{"formula": "bare TiN(100) surface", "case": "reaction Hf(MeCp)2Me(OMe) → C14H19HfO* + H* (by C-H scission, with the H going to the surface's N; Hf(MeCp)2Me(OMe) = methoxo(methyl)bis(methylcyclopentadienyl)hafnium), 1.16 nm² cell", "xc": "r2SCAN+rVV10", "length of the new H-N bond in the product [Å]": 1.04}
{"formula": "β-Si3N4(0001) with 6.0 OH and 6.0 NH per nm²", "case": "reaction O-H* + Mo(NtBu)2(NMe2)2 → O-Mo(NtBu)(NHtBu)(NMe2)2* (Mo(NtBu)2(NMe2)2 = bis(tert-butylimido)bis(dimethylamido)molybdenum), 1.50 nm² cell", "xc": "r2SCAN+rVV10", "remark": "the slab has a lower form", "length of the new H-N bond in the product [Å]": 1.02, "length of the new Mo-O bond in the product [Å]": 2.13}